First-principles data

When Sc4Ir2Si (R-3m) is calculated with MACE-MPA-0 (machine-learned potential), the formation energy per atom is -0.76 eV per atom.

When iron(II) fluoride (C2/m) is calculated with LDA (remark: not the ground state; doubtful: it includes the strain energy of another functional's geometry), the formation energy per atom is -1.92 eV per atom. In the lab, FeF2 (TiO2 type, P42/mnm) shows a formation enthalpy of -2.44 eV/atom.

When Hf2Zr3NbN6 (P4mm) is calculated with vdW-DF3-opt2 (remark: doubtful: it includes the strain energy of another functional's geometry), the formation energy per atom is -1.86 eV per atom.

We ran LDA on germanium dioxide (C2/m) (remark: doubtful: it includes the strain energy of another functional's geometry) and found that its formation energy per atom is -2.01 eV per atom. Measurements on GeO2 (phase not stated) find a formation enthalpy of -580 kJ/mol, or -2.004 eV/atom (298 K).

When Ti4SbN2S (P-6m2) is calculated with r2SCAN+D3(BJ), the formation energy per atom is -1.54 eV per atom.

We ran LDA on the lead tin selenide PbSnSe2 (Cmmm) (remark: doubtful: it includes the strain energy of another functional's geometry) and found that its formation energy per atom is -0.48 eV per atom.

We ran GGA-PBEsol on the scandium titanium oxide ScTiO (P4/nmm) and found that its formation energy per atom is -2.05 eV per atom.

We ran r²SCAN on Mn2FeGa (Fm-3m) (remark: doubtful: it includes the strain energy of another functional's geometry) and found that its formation energy per atom is -0.06 eV per atom.

We ran GGA-PBEsol on zirconium disulfide (P21/m) and found that its formation energy per atom is -1.61 eV per atom. Experiment gives ZrS2 (hexagonal, P-3m1) a formation enthalpy of -577.4 kJ/mol (298 K).

When intermetallic WPtAu (P4/nmm) is calculated with TM (remark: doubtful: it includes the strain energy of another functional's geometry), the formation energy per atom is -0.10 eV per atom.

When the copper indium antimonide CuIn2Sb2 (P21/c) is calculated with HSE (remark: doubtful: it includes the strain energy of another functional's geometry), the formation energy per atom is 0.00 eV per atom.

We ran SCAN on a sheet of In2SiS2Se (P-1) (1 layer) (remark: doubtful: it includes the strain energy of another functional's geometry) and found that its formation energy per atom is -0.50 eV per atom.

When Sc5Bi3O4S8 (Imm2) is calculated with SevenNet-l3i5+D3(BJ) (machine-learned potential), the formation energy per atom is -1.80 eV per atom.

We ran PET-OMat-S (machine-learned potential) on YB2C (Pbam) and found that its formation energy per atom is -0.58 eV per atom.

When the hafnium zirconium sulfide HfZr3S8 (R-3m) is calculated with vdW-DF3-opt1 (remark: doubtful: it includes the strain energy of another functional's geometry), the formation energy per atom is -1.73 eV per atom.

When the barium palladium oxide BaPdO3 (C2/m) is calculated with MACE-MPA-0+D3(BJ) (machine-learned potential), the formation energy per atom is -1.60 eV per atom.

We ran LDA on intermetallic Fe4Co3 (R-3m) (remark: doubtful: it includes the strain energy of another functional's geometry) and found that its formation energy per atom is 0.09 eV per atom.

We ran GGA-PBEsol on Ca2BiPO6 (Cmc21) and found that its formation energy per atom is -2.61 eV per atom.

When the barium tin bismuth oxide Ba2SnBiO6 (Fm-3m) is calculated with HSE (remark: doubtful: it includes the strain energy of another functional's geometry), the formation energy per atom is -2.02 eV per atom.

We ran LDA on the yttrium rhodium arsenide YRh2As2 (P4/nmm) (remark: doubtful: it includes the strain energy of another functional's geometry) and found that its formation energy per atom is -0.91 eV per atom.

When intermetallic Fe2Co5Pt (R3m) is calculated with r²SCAN, the formation energy per atom is 0.01 eV per atom.

We ran r2SCAN+rVV10 on Rb2K2Mg4Bi3Sb (I4mm) (remark: doubtful: it includes the strain energy of another functional's geometry) and found that its formation energy per atom is -0.63 eV per atom.

When the tantalum molybdenum chromium nitride Ta2Mo3CrN6 (C2/m) is calculated with MS-B86bl (remark: doubtful: it includes the strain energy of another functional's geometry), the formation energy per atom is -0.43 eV per atom.

We ran GGA-PBEsol on Zr2ScPt3Zn3 (Amm2) and found that its formation energy per atom is -0.85 eV per atom.